Computed values

a-SiO2 at a surface coverage of 4.1 OH/nm², reaction O-H* + O-Zr(NEt2)3* → (O)2Zr(NEt2)2* + HNEt2 (later ligand exchange; following O-H* + Zr(NEt2)4 → O-Zr(NEt2)3* + HNEt2; the grafted Zr is bonded to one O of the surface), computational cell spanning 1.45 nm^2
functional: r2SCAN+rVV10
remark: one patch of a glass that a learned potential made
TS bond length of the new H-N bond: 1.32 angstrom
TS bond length of the new Zr-O bond: 3.28 angstrom
saddle-point distance R(O···H) of the bond broken in the reaction: 1.18 angstrom
saddle-point distance R(Zr···N) of the bond broken in the reaction: 2.17 angstrom
lower bound on the imaginary frequency of the transition state: 564 cm⁻¹